DFT results

compound	symmetry	system	theory	remark	result
Janus SnSSe	P3m1	-	PBE+D3(BJ)	-	volume 24 Å³/atom
HfO2	P42/nmc	+4.5% shear strain between [100] and [001]	PET-OMAD-S (machine-learned potential)	-	lowest optical phonon at the zone centre (negative if imaginary) 91.95 cm⁻¹
Cd2SSe	P3m1	-	PBEsol+U	-	volume 27 Å³/atom
CdPbSi	P6$_3$/mmc, No. 194	-	PET-MAD-S 1.6 (machine-learned potential)	without LO-TO splitting	highest zone-center phonon frequency 170 cm-1
Y$_3$Al$_2$InN$_6$	P31m, No. 157	-	PBEsol	-	formation energy -1.2 eV/atom
PdIr	R$\bar{3}$m, No. 166	+1.2% biaxial strain in the (0001) plane	PBEsol	-	mean Fermi velocity 4.079 10⁵ m/s; energy relative to the unstrained cell 7.162 meV/atom; mean in-plane stress, positive in tension 6.534 GPa
CoPt3Cu3	Imm2	+0.75% biaxial strain in the (001) plane	PBEsol	-	net magnetic moment 0.3 μB/atom
MoO$_3$	Cmcm, No. 63	+1.2% shear strain between [100] and [001]	rev-vdW-DF2	-	mean distance to the nearest neighbour 1.802 Å; shortest distance from Mo to its first shell of neighbours 1.679 Å; longest distance from Mo to its first shell of neighbours 1.679 Å
W$_2$Mo$_2$Se$_7$Te	P3m1, No. 156	-	PET-MAD-S 1.6+D3(BJ) (machine-learned potential)	-	elastic constant C44 7.98 GPa; Poisson's ratio (Hill average) 0.231
KLaSn$_2$O$_6$	P4/mmm, No. 123	-	revPBE	-	volume 15 Å³/atom
CuAu-ordered Ga$_{0.5}$Al$_{0.5}$As	P$\bar{4}$m2, No. 115	-2% biaxial strain in the (001) plane	LDA	without LO-TO splitting	highest zone-center phonon frequency 388 cm-1
wurtzite BeTe	P63mc	+0.75% uniaxial strain along [11-20]	LDA	-	volume 22 Å³/atom
ZrTiTa$_2$Ir$_4$Si$_4$	Pm, No. 6	-2% biaxial strain in the (001) plane	PBE	-	longest distance from Ti to its first shell of neighbours 3.034 Å; strain normal to the (001) plane 1.660 %
ordered Sn$_{0.125}$Ge$_{0.125}$Si$_{0.75}$	P$\bar{4}$2m, No. 111	+2.25% uniaxial strain along [110], other dimensions held	PBE	without LO-TO splitting	highest zone-center phonon frequency 451 cm-1
CrS2	Fd-3m	-	PET-OMat-S (machine-learned potential)	-	volume 18 Å³/atom
La2TiInO6	P4/mmm	-	PBE	doubtful: it includes the strain energy of another functional's geometry	formation energy -2.6 eV/atom